First-principles data

When a two-dimensional crystal of lead tin oxide PbSnO2 [P4mm, #99] (1 monolayer) is calculated with MACE-MPA-0 (machine-learned potential) (remark: doubtful: it includes the strain energy of another functional's geometry), the enthalpy of formation is -1.31 eV atom⁻¹. When intermetallic Rh2Sn [Pnma, #62] is calculated with DFT (r2SCAN) (remark: doubtful: it includes the strain energy of another functional's geometry), the enthalpy of formation is -0.37 eV atom⁻¹. Experimentally, TiSi (Pnma) has a formation enthalpy of -159 kJ/mol. We ran DFT (PBE) on FeB-type TiSi [Pnma] (remark: doubtful: it includes the strain energy of another functional's geometry) and found that its enthalpy of formation is -0.76 eV atom⁻¹. We ran MACE-MPA-0 (machine-learned potential) on MnFeNi [Pmmm] and found that its enthalpy of formation is 0.01 eV atom⁻¹. When La2TaSbO8 [Cm, #8] is calculated with DFT (PBE) (remark: doubtful: it includes the strain energy of another functional's geometry), the enthalpy of formation is -2.80 eV atom⁻¹. When Pt6Si2Ge [P-6, #174] is calculated with LAK (remark: doubtful: it includes the strain energy of another functional's geometry), the enthalpy of formation is -0.53 eV atom⁻¹. When InI (Cmcm) is measured, the formation enthalpy is -116.3 kJ/mol (298 K). We ran DFT (LDA) on the indium iodide InI [Cmcm, #63] and found that its enthalpy of formation is -0.69 eV atom⁻¹. We ran DFT (PBE) on the scandium yttrium aluminum nitride ScYAlN3 [P3m1, #156] (remark: doubtful: it includes the strain energy of another functional's geometry) and found that its enthalpy of formation is -1.44 eV atom⁻¹. We ran DFT (LDA) on MgScPtSi [P63mc] (remark: doubtful: it includes the strain energy of another functional's geometry) and found that its enthalpy of formation is -0.80 eV atom⁻¹. We ran rev-vdW-DF2 on Fe3Rh3SiGe2 [P-6, #174] (remark: doubtful: it includes the strain energy of another functional's geometry) and found that its enthalpy of formation is -0.25 eV atom⁻¹. We ran DFT (PBE) on Sn4P3 [R-3m] and found that its enthalpy of formation is -0.04 eV atom⁻¹. When InAl2As2Sb [Imm2, #44] is calculated with DFT (PBEsol), the enthalpy of formation is -0.25 eV atom⁻¹.